Computed values

Within transition-state theory on r2SCAN+rVV10 (no better than guessing on published processes), the initial uptake of methoxo(methyl)bis(methylcyclopentadienyl)hafnium after the inhibitor bis(dimethylamino)dimethylsilane (100 Pa; a layer with a one-molecule gap in each cell wherever it stays) on bare tungsten(110) versus amorphous SiO2, OH coverage 4.1 nm⁻² (partial pressure of the precursor: 10 Pa) (remark: this method missed its lab check on sticking probabilities; first steps on ideal surfaces, not a film's selectivity; one patch of a glass that a learned potential made; the reference surface relaxed to a lower form; the slab has a lower form; this approach missed its lab check on selectivity; uptake on SiO2 may be too high; uptake on W(110) may be too low) is found to have a log10(R_W(110)/R_SiO2) for uptake at 150 °C of 6.3.